Simulation summary

| Formula | Symmetry | Case | Theory | Remark | Result |
|---|---|---|---|---|---|
| LaCl3(10-10) | - | reaction La(OiPr)* + 2 Cl* → La vacancy + LaCl2(OiPr)(g) at a top La atom (originally bonded to 8 Cl), 1.96 nm^2 surface supercell | HSE06-D3(BJ)//r²SCAN+rVV10 | not checked against measurements | desorption energy of the etch product 5.10 eV |
| interstitial H near the Ge(001)/HfO2 interface | - | 0.2 Å into the amorphous HfO2 from interface 1, the upper (001) face of Ge against HfO2, bonded to 1 O at charge +1, bonded to 1 O at charge -1, Fermi level at the VBM of Ge, against H2 molecules | r²SCAN | one site in one model; includes a wider rearrangement of the stack; not converged with the cell's size; not checked against measurements | formation energy (charge +1) -0.96 eV |
| alpha-cristobalite SiO2 (101) surface carrying 4.9 × 10¹⁴ single silanols/cm² | - | band of the bend of OH bonded to Ta (mixed with the motion of the slab's own bonds; the 2nd highest in wavenumber of 3 such; 3 modes per cell) at the reacting site before the step Ta-O-H* + HfCl4 → Ta-O-HfCl3* + HCl (earlier: TaCl5 binds at O-H and loses Cl as HCl, then H2O replaces the grafted group's Cl with OH, releasing HCl (four times)), supercell cross-section 1.6 nm² | r²SCAN+rVV10 | such values missed their lab check in r2SCAN+rVV10; less sure, as it couples to atoms that were held | harmonic wavenumber (intensity-weighted mean) 731 cm-1 |
| hydroxylated rutile SnO2(110) with 4.7 terminal and 4.7 bridging OH groups per nm² | - | reaction O-H* + AlMe3 → O-AlMe2* + CH4 (first ligand exchange), periodic surface cell, 1.29 nm² | r²SCAN+rVV10 | other bonds change too; sensitive to the slab's thickness | zero-point correction to the activation barrier (from the adsorbed state) -0.10 eV; zero-point correction to the transition-state energy (relative to the separated reactants) 0.01 eV; zero-point correction to the adsorption energy before reaction 0.10 eV; zero-point correction to the reaction energy (from the separated reactants to the separated products) 0.07 eV |
| β-Ga2O3 | C2/m | mercury-for-gallium substitution, charge 0, spin 1/2, on the Ga site with 6 O at a mean 2.00 Å, about C1 symmetry, nucleus: Ga with 6 O at 1.92 to 2.10 Å, 3.19 Å from the atom with the most spin | HSE | - | quadrupole coupling eQVzz/h of ⁶⁹Ga 14.1 MHz; field-gradient asymmetry η 0.27; net spin on the atom (in its Voronoi cell) -0.003 electrons; net s spin on the atom (in its PAW sphere) -0.002 electrons; net p spin on the atom (in its PAW sphere) -0.002 electrons |
| α-Al2O3 | - | copper-calcium pair (Cu_{i}–Ca_{Al}), charge +2, spin 1, about C1 symmetry, nucleus: Ca with 6 O at 2.05 to 2.33 Å, part of the defect, 3.88 Å from the atom with the most spin | DD-PBE0 on HSE06 geometries | - | quadrupole coupling eQVzz/h of ⁴³Ca -4.48 MHz; net spin on the atom (in its Voronoi cell) 0.002 electrons |
| clean CoSi2(111) with the surface stacking sequence Si/Co/Si | - | surface Co atom (bonded to 7 Si, and to W of the adsorbate; 0.7 Å below the adsorbate-free surface's top heavy atom) beside intact adsorbed WOCl4, adsorbate coverage of 0.91 per nm² | r²SCAN ΔSCF on r²SCAN+rVV10 geometries | its lab check passed, but had no case like this; partly dissociated, with a bond stretched by over 18%; at best metastable, as a reacted form is lower | core-level Co 2p3/2 binding-energy shift (relative to the substrate's own line) -0.01 eV; initial-state part of the Co 2p3/2 shift (relative to the substrate's own line) 0.06 eV; final-state (screening) part of the Co 2p3/2 shift (relative to the substrate's own line) -0.07 eV |
| Be-doped polar orthorhombic ZrO2 (Pca2₁) with Be on 3.12% of cation sites and charge-compensating vacancies on 1.56% of O sites | - | (001) film, 0% biaxial strain, Zr31BeO63 SQS cell, homogeneous polarization switching via Pbcm with O crossing the cation planes | r²SCAN | not checked against measurements | switching barrier 154.5 meV per formula unit; energy of the reversed state relative to the start, with the dopants left in place 15.1 meV per formula unit; spontaneous polarization (half the charge switched along c) 72.5 μC/cm² |
| a Ge dangling bond (backed by two Si and one Ge) with N in place of the Ge near the interface of SiO2 on relaxed Si0.5Ge0.5(001) | - | 1.4 Å into the Si0.5Ge0.5 from interface 1 | HSE | one site in one model; this method missed its lab check | isotropic Ge-73 hyperfine coupling of the atom with the most spin (charge state +1) -126.6 MHz |
| hydroxylated monoclinic HfO2(-111) slab carrying 2.3 terminal OH groups, 2.3 bridging OH groups and 2.3 H2O molecules per square nanometer of surface | - | O atom (bonded to Ru, and to Hf of the surface) of intact adsorbed RuO4, adsorbate coverage of 0.76 per nm² | HSE06 ΔSCF on r²SCAN+rVV10 geometries | not checked against measurements; a bond of the surface opens; less sure, as electrons probably drifted into a level that the hole pulls down | core-level O 1s binding-energy shift (relative to O bonded to Ru in gaseous RuO4) -4.02 eV |
| CH3OH* → CH3O* + H*, Ru(10-15), 2.4 Me-amd nm⁻² precoverage | - | 1.69 nm² cell, Me-amd: N,N'-dimethylacetamidinate | harmonic transition-state theory on optB88-vdW//rev-vdW-DF2 | the same calculation in rev-vdW-DF2 missed its lab check on clean surfaces' barriers | log10 of the forward rate constant in s⁻¹ (200 °C) 7.9; log10 of the forward rate constant in s⁻¹ (300 °C) 8.8; log10 of the forward rate constant in s⁻¹ (400 °C) 9.4; log10 of the backward rate constant in s⁻¹ (300 °C, per site at unit coverages) 4.8 |
| pristine W(110) | - | band of the umbrella of CH3 bonded to N (mixed with the antisymmetric deformation of CH3 bonded to Si and W; 2 modes per cell) at the reacting site after the step SiMe3(NMe2) → SiMe3* + NMe2*, supercell cross-section 1.1 nm² | r²SCAN+rVV10 | such values missed their lab check in r2SCAN+rVV10; the product may have lower forms | harmonic wavenumber of the band's lowest mode 1418 cm-1; harmonic wavenumber of the band's highest mode 1446 cm-1 |
| amorphous indium gallium zinc oxide with an atomic ratio of In:Ga:Zn = 2:1:2 | - | O atom (bonded to 3 In and 1 Zn; 3.34 Å from the defect) at interstitial H (charge +1; as a hydroxyl; nearest metals Zn at 2.5 Å, In at 2.7 Å, Zn at 2.7 Å, In at 2.8 Å and In at 3.5 Å) | r²SCAN | such values missed their lab check; a learned potential made the glass; includes a lasting rearrangement of the glass | quadrupole coupling C_Q of ¹⁷O -2.27 MHz; field-gradient asymmetry η 0.57 |
| amorphous In-Ga-O with In:Ga = 1:2 | - | In atom (bonded to 6 O at 2.08 to 2.25 Å), pristine structure from quench run 7 | r²SCAN | such values missed their lab check, which had only other elements; a learned potential made the glass; the sign means little, as η is near 1 | quadrupole coupling C_Q of ¹¹⁵In -233 MHz; field-gradient asymmetry η 0.93 |
| bare rutile TiO2(110) | - | ordered monolayer of the thiol C6H6S (R-SH → RS* + H*, R = phenyl, H* on a surface anion), Γ = 5.23 molecules nm⁻², 2/cell | rev-vdW-DF2 | not checked against measurements; sensitive to the slab's thickness; not every molecule is bonded to the surface; protons moved, so the layer isn't quite the equation's product | reaction energy per molecule (from the uncoated surface and the gas, negative if favourable) -0.88 eV; reaction energy per area (from the uncoated surface and the gas, negative if favourable) -4.6 eV/nm² |
| Co(O2CH)⁺ + O2CH + 2e⁻ channel in electron ionization of gas-phase Co(O2CH)2 | - | - | CCSD(T)//ωB97X-D3(BJ) | not checked against measurements | thermochemical threshold energy at 0 K 12.74 eV |
| cubic BAs | F-43m | interstitial H, charge -1, C3v symmetry, local vibrational mode: the 3rd highest of 4, mostly of atoms other than the defect's H, 2-fold degenerate | RPBE at r²SCAN's lattice | may lie within the host's longitudinal optical band | harmonic wavenumber (64-site cell, one k-point) 726 cm-1 |
| a single In adatom at an A step (with a square microfacet) of Rh(111) | - | - | transition-state theory on PBEsol | the same calculation in r2SCAN+rVV10 missed its lab check on barriers | rate per path of hopping along the step's foot (25 °C) 990000 s⁻¹; rate per path of hopping along the step's foot (100 °C) 1.9e+07 s⁻¹; rate per path of hopping along the step's foot (250 °C) 5.8e+08 s⁻¹; rate per path of hopping along the step's foot (400 °C) 3.8e+09 s⁻¹ |
| amorphous In-Zn-O with In:Zn = 2:1 | - | O atom (bonded to 2 In and 2 Zn; 2.50 Å from the defect) at an O vacancy with one H 4.4 Å away (charge -1; as H on metal; the missing O was bonded to 2 In and 2 Zn; the metals nearest to the vacant site are In at 1.8 Å, In at 2.0 Å, Zn at 2.2 Å, Zn at 3.2 Å and In at 3.5 Å) | r²SCAN | not checked against measurements; a learned potential made the glass; the structure isn't a minimum in HSE06; it may ionize in a larger cell; metals trap two of the electrons, and in HSE06 such forms are almost never as stable as charge +1; without the cell's charged background, about 0.2 eV higher per unit of positive charge; with the core hole its sign may differ | initial-state O 1s binding-energy shift (relative to its element's mean in the defect-free film) -0.28 eV; initial-state O 1s binding-energy shift (relative to the same atom without the defect) -0.23 eV |
| reaction AlH2(EtCp)* → AlH(EtCp)* + H* on Al/Ru-terminated RuAl(110) | - | - | harmonic transition-state theory on r²SCAN+rVV10//rev-vdW-DF2 | the same calculation in rev-vdW-DF2 missed its lab check on barriers; the slab's lower magnetic state isn't used | log10 of the reaction probability per collision from the gas (300 °C) 0.0 |
| aqueous reaction H3PO4 + [SiF3(OAl(OH)3)]⁻ → SiF3(OP(O)(OH)2) + [Al(OH)4]⁻ | - | undissociated solutes at 1 mol L⁻¹ in pure water, no explicit solvent molecules | ωB97M-V/C-PCM//B3LYP-D4 | checked against only a few measurements | Gibbs energy of reaction at 25 °C 73.1 kJ/mol |
| amorphous indium gallium zinc oxide with an atomic ratio of In:Ga:Zn = 2:3:1 | - | In atom (bonded to 5 O; to 6 O without the defect; 2.83 Å from the defect) at an O vacancy with one H 3.4 Å away (charge -1; as H on metal; the missing O was bonded to 2 In, 1 Ga and 1 Zn; the metals nearest to the vacant site are In at 1.5 Å, In at 1.8 Å, In at 2.6 Å, In at 2.8 Å and Ga at 3.4 Å) | r²SCAN | such values missed their lab check, which had only other elements; a learned potential made the glass; metals trap two of the electrons, and in HSE06 such forms are almost never as stable as charge +1 | quadrupole coupling C_Q of ¹¹⁵In -220 MHz; field-gradient asymmetry η 0.41 |
| SiO2 layer on the (110) surface of silicon | - | Si atom (bonded to 3 Si at 2.34 to 2.38 Å and 1 Sb at 2.62 Å; bonded to the added Sb; 1.0 Å into the Si from the interface) at a Si dangling bond (backed by two O and one Si) with Sb in place of the Si (charge 0; 1.7 Å into the amorphous SiO2 from the interface) in a stack | HSE06 ΔSCF | atoms' shifts narrowly missed their lab check; one small model of the interface; the frozen core made Si's shifts 12% too large in test molecules | core-level Si 2p binding-energy shift (relative to the same atom without the defect) -0.01 eV |
| self-trapped holes (a peroxide at charge +2) in amorphous In-Ga-Zn oxide (In:Ga:Zn = 4:2:3) | - | Fermi level at the conduction band minimum, against the perfect film | DD-PBE0 | a learned potential made the glass; not checked against measurements, and a related check on crystals missed | standard deviation over sites at the top of the valence band of the formation energy (charge +2) 0.34 eV |
| zinc oxide ZnO | - | sulfur-silver pair (S_{O}–Ag_{Zn}), charge 0, spin 1/2, about C3v symmetry, nucleus: O with 4 Zn at 2.01 to 2.02 Å, 2.67 Å from the atom with the most spin | HSE | - | isotropic ¹⁷O hyperfine coupling a -22.1 MHz; axial ¹⁷O hyperfine coupling b (A∥ = a + 2b) -4.86 MHz; quadrupole coupling eQVzz/h of ¹⁷O -0.70 MHz; field-gradient asymmetry η 0.00; net spin on the atom (in its Voronoi cell) 0.031 electrons; net s spin on the atom (in its PAW sphere) 0.003 electrons |
| the reaction 2 Ni(PF3)4(g) + 3/2 [AlCl3]2(g) + 9/2 H2(g) → Ni2Al3(s) + 8 PF3(g) + 9 HCl(g) | - | - | CCSD(T) with measured sublimation enthalpies and rev-vdW-DF2's formation energy of the solid | - | reaction enthalpy at 298 K 11.99 eV |
| hydrolytic cleavage of the silicon–germanium bond of the SiGe model compound Si(GeH3)3-GeH3 facilitated by aqueous NH3 | - | associative attack at 1 molar etchant, with 3 more water molecules included explicitly | r²SCAN-D4/SMD//B3LYP-D4 | this method missed its lab check; the change with temperature is unreliable; ωB97M-V's barriers for Ge and SiGe are far above those from measured etch rates | log10 of the Eyring rate per bond in s⁻¹ (80 °C, 1 mol/L of etchant) -1.0 |
| amorphous In-Ga-O with In:Ga = 2:1 | - | O atom (neighbours Ga at 1.90 Å (which has 5 O), Ga at 1.98 Å (6 O), In at 2.25 Å (6 O), In at 2.29 Å (6 O)), no defects, quench #2, broadening = 1 eV, energy calibrated to expt. ZnO peak | r²SCAN with a full core hole | not checked against measurements; a learned potential made the glass | peak cross-section of the O K-edge absorption (1st of 2 peaks) 1.22 Mb; peak cross-section of the O K-edge absorption (2nd of 2 peaks) 0.85 Mb |
| HF-modified β-Si3N4(0001) (6.0 NH2 and 6.0 NH per nm², plus 0.7 added HF per nm²) | - | recoil ejection of SiF(NH2) from the surface, entire SiF(NH2) fragment knocked perpendicularly away from the surface, initially held by 2 Si–N bonds with its Si atom 1.57 Å lower than the highest atom, lateral cell area 1.50 nm², 0 K | HSE06 on r²SCAN geometries | not checked against measurements | frozen-atom removal energy (to take neutral SiF(NH2) far away with every atom frozen) 8.52 eV |
| interstitial La in amorphous La2Si2O7 | - | Fermi level in the centre of the gap | DD-PBE0 on r²SCAN geometries | not checked against measurements; a learned potential made the glass | most stable charge state 3 e |
| Si2N2O | - | recoiling Si atom, sinoite structure, axes c < b < a, bonded to 3 N and 1 O, 200-atom cell at 0 K, kicked about 3° off [-100], 15° from pointing at a bonded neighbour, on a line that passes 0.2 Å from the Si atom 3.1 Å ahead, one trajectory after a recoil of 27.1 eV | r²SCAN | not checked against measurements | energy stored in the relaxed damage 8.58 eV |
| gas-phase dissociative ionization e⁻ + ScEt3 → ScEt2 + C2H5⁺ + 2 e⁻ | - | - | r²SCAN-D4//ωB97X-D3(BJ) | not checked against measurements | thermochemical threshold energy at 0 K 11.04 eV |